First-principles data

gaseous NiCl2(NCMe)⁺, doublet, cation of: (acetonitrile)dichloronickel by B2GP-PLYP-D3(BJ)//ωB97X-D3(BJ) -> E$_{elec}$(S = 3/2) − E$_{elec}$(S = 1/2) 0.17 eV
gaseous MnH(CO)3⁻, doublet, anion of: tricarbonylhydridomanganese by r2SCAN-D4//ωB97X-D3(BJ) -> E$_{elec}$(S = 3/2) − E$_{elec}$(S = 1/2) 0.33 eV
gaseous OsO2⁺, doublet, cation of: osmium dioxide by B2GP-PLYP-D3(BJ)//ωB97X-D3(BJ) -> E$_{elec}$(S = 3/2) − E$_{elec}$(S = 1/2) 0.17 eV
gaseous ZrEt, name: ethylzirconium by B2GP-PLYP-D3(BJ)//ωB97X-D3(BJ) (remark: a ground state's spin is unsure) -> E$_{elec}$(S = 3/2) − E$_{elec}$(S = 1/2) 0.12 eV
gaseous Mo(NtBu)F2⁻, doublet, anion of: (tert-butylimido)difluoromolybdenum by B2GP-PLYP-D3(BJ)//ωB97X-D3(BJ) -> E$_{elec}$(S = 3/2) − E$_{elec}$(S = 1/2) 0.46 eV
gaseous TaF(NH2), name: amidofluorotantalum by PBE0-D3(BJ)//ωB97X-D3(BJ) (remark: a ground state's spin is unsure) -> E$_{elec}$(S = 3/2) − E$_{elec}$(S = 1/2) -0.08 eV
gaseous Ru(MeCp), name: (methylcyclopentadienyl)ruthenium by ωB97M-V//ωB97X-D3(BJ) -> E$_{elec}$(S = 3/2) − E$_{elec}$(S = 1/2) 0.30 eV
gaseous MoOCl(NMe2)⁻, doublet, anion of: chloro(dimethylamido)oxomolybdenum by PBE0-D3(BJ)//ωB97X-D3(BJ) -> E$_{elec}$(S = 3/2) − E$_{elec}$(S = 1/2) 0.07 eV